Calculated properties

PBEsol gives PbAg2Se2 (P-3m1, #164) a volume of 24 Å³ per atom.
PBEsol predicts that Ti3VC2N2 (Cmmm) has a volume of 9 Å³ per atom.